Sr3MnN4 (No. 1); r2SCAN; magnetic moment: 0.12 μB/atom
Ti4GaAl3 (No. 47); r2SCAN; magnetic moment: 0.00 μB/atom
Ta3MoSe2S6 (Imm2); r²SCAN+rVV10; magnetic moment: 0.00 μB/atom
RbBaMnO4 (No. 62); r²SCAN+U; magnetic moment: 0.29 μB/atom
LiGdCl4 (No. 88); r2SCAN; magnetic moment: 1.17 μB/atom
Y5Sb4 (No. 193); r²SCAN+rVV10; magnetic moment: 0.19 μB/atom
Cr2SnPoO8 (No. 65); r²SCAN+U; magnetic moment: 0.00 μB/atom
ScCrF6 (No. 225); r²SCAN+U; magnetic moment: 0.00 μB/atom
WFe4Pt5 (No. 123); r2SCAN; magnetic moment: 0.00 μB/atom
Na2V(CO3)(PO4) (No. 4); r²SCAN+U; magnetic moment: 0.17 μB/atom
ScZr4Co5 (No. 123); r2SCAN; magnetic moment: 0.42 μB/atom
CdNiGe2O6 (No. 15); r²SCAN+U; magnetic moment: 0.00 μB/atom
Sr4Co3C5 (No. 2); r2SCAN; magnetic moment: 0.00 μB/atom
CsHgCrBr6 (No. 149); r²SCAN+U+rVV10; magnetic moment: 0.00 μB/atom
LiAc3Ru2O9 (No. 164); r2SCAN; magnetic moment: 0.27 μB/atom
RuI2Cl2 (No. 65); r²SCAN+rVV10; magnetic moment: 0.15 μB/atom
Mn3O4(OH)2 (No. 12); r²SCAN+U; magnetic moment: 0.00 μB/atom
Ni2SnSe3 (No. 164); r2SCAN; magnetic moment: 0.00 μB/atom
mullite-type YbMn2O5; r²SCAN+U; magnetic moment: 0.00 μB/atom
TlCuUS3 (Cmcm); r2SCAN; magnetic moment: 0.33 μB/atom
Li3NpN3 (Pm-3m); r2SCAN; magnetic moment: 0.00 μB/atom
NpSnBr5 (No. 11); r²SCAN+rVV10; magnetic moment: 0.57 μB/atom
HfNb2Fe9 (No. 166); r2SCAN; magnetic moment: 1.54 μB/atom
Mn3Cr2Ge3O12 garnet; r²SCAN+U; magnetic moment: 1.05 μB/atom [expt.: saturation moment per atom 0.51 μB (garnet, extrapolated to 0 K; not saturated at 60 kOe)]
FeNi6Zn (No. 123); r2SCAN; magnetic moment: 0.81 μB/atom
Ca4ScMg5 (No. 123); r2SCAN; magnetic moment: 0.03 μB/atom
La5Mg4Ga4 (No. 87); r2SCAN; magnetic moment: 0.17 μB/atom
Zr6Fe2Pt (No. 71); r2SCAN; magnetic moment: 0.03 μB/atom
RbNiSnS3 (No. 11); r²SCAN+rVV10; magnetic moment: 0.00 μB/atom
Ce2Rh3Si5 (No. 72); r2SCAN; magnetic moment: 0.00 μB/atom
C6H10CoO6 (No. 15); r²SCAN+U+rVV10; magnetic moment: 0.00 μB/atom
Fr4Pa3Si4O17 (No. 12); r2SCAN; magnetic moment: 0.04 μB/atom